Within rev-vdW-DF2, the reaction COH* → OH* + C* on Ir(211) (remark: this method missed its lab check) is found to have an activation barrier relative to the adsorbed reactant of 1.30 eV.